First-principles data

1. pseudobrookite-type O5Sc2Ti(110) slab, against: GaAs: band alignment (HSE06, as a correction to r²SCAN) E_CBM − E_CBM(GaAs) at the HSE06 level 1.46 eV, HSE06 valence band offset (hole barrier) from GaAs 2.11 eV, limiting band-offset barrier for carriers from GaAs at the most stable face (HSE06) 1.46 eV